Calculated properties

- RhPt5Ge2 (P2/m): r2SCAN net magnetization 0.00 μ_B/atom
- GeW2TeSe4 (P3): r2SCAN net magnetization 0.00 μ_B/atom
- YPd4HgCd (Cmmm): LDA V/N 16.6 Å3/atom
- In2HfBr6 (Fm-3m), (110) surface plane: r2SCAN (remark: perhaps lowered by a distortion) γ_surf 0.05 J m⁻²